Simulation summary

crystal & system & functional & remark & ¹¹⁵In quadrupole coupling C_Q (eQV_zz/h) [MHz] & EFG asymmetry parameter η \\
\hline
a-InGaZnO4 obtained at a quenching rate of 270 K ps⁻¹ & In atom (bonded to 6 O; 3.56 Å from the defect) at an O vacancy (charge 0; the missing O was bonded to 2 In and 1 Ga; nearest metals Ga at 1.1 Å, In at 2.0 Å, In at 3.0 Å, Zn at 3.2 Å and In at 3.6 Å) & r2SCAN & such values missed their lab check, which had only other elements; a learned potential made the glass; includes a lasting rearrangement of the glass & -126 & 0.36 \\